crystal & symmetry & theory & result & measured \\
\hline
Li11Ir7Pt4Ga22 & C2/m & BEEF-vdW & E$_{f}$ -0.50 eV/atom & - \\
O dopant in Al$_{44}$Ga$_{4}$N$_{48}$ & - & HSE (32% exact exchange) & energy relative to the unstrained binaries 3 meV per cation & - \\
orthorhombic InS & - & r2SCAN+rVV10 & E$_{f}$ -0.71 eV/atom & formation enthalpy -33.6 kcal/mol (298 K, combustion calorimetry) \\
GaO(OH) & R3m & r2SCAN meta-GGA & mass density 4.85 g/cm^3; energy relative to the most stable decomposition products 24 meV/atom; cohesive energy 4.41 eV/atom & GaO(OH) (orthorhombic, Pnma): density 5.23 g/cm³ (298 K) \\
monoclinic CaPb$_{2}$O$_{2}$Br$_{2}$ & C2/m & rev-vdW-DF2 & E$_{f}$ -1.69 eV/atom & - \\
orthorhombic potassium aluminum oxide K$_{5}$AlO$_{4}$ & I222 & r2SCAN meta-GGA & magnetic moment per atom 0.00 μB/atom & - \\
cubic Li-Pt-Al compound LiPtAl$_{2}$ & Fm-3m & r2SCAN meta-GGA & E$_{f}$ -0.89 eV/atom & - \\
tetragonal ZnAl$_{2}$Se$_{2}$S$_{2}$ & P-4m2 & r2SCAN+rVV10 & volume 22.9 Å³/atom & - \\